Calculated properties

With DFT-r2SCAN, we obtain for willemite-II Si<sub>3</sub>N<sub>4</sub> (remark: doubtful: it includes the strain energy of another functional's geometry) an energy per atom referenced to the P63/m structure of 99.47 meV/atom.